| Compound | Space group | Case | Functional | Remark | Result |
|---|---|---|---|---|---|
| GaAl7N4P4 | Cm | - | PBEsol0 | - | theoretical largest gap near EF 1.017 eV; theoretical E_gap (HOMO-LUMO) 1.017 eV |
| ScZn2BiO6 | R3 | Au substituting for Zn (site 2 of 2), 1 in 8 | r2SCAN | - | theoretical largest gap near EF 0.698 eV; theoretical E_gap (HOMO-LUMO) 0.000 eV |
| Cu2HgSiSe4 | Pmn2_1 | substitutional titanium impurity at the mercury site (Ti_Hg), sublattice concentration 1/4 | LDA | doubtful | theoretical largest gap near EF 0.328 eV |
| Mg2AlBiO6 | R3 | - | HSE06 | - | theoretical largest gap near EF 3.614 eV; theoretical E_gap (HOMO-LUMO) 3.052 eV |